Compound & Space group & Method & Electron band mass [m0] \\
\hline
WMoIn2N6 & R3 & DFT (r2SCAN) & 0.92 \\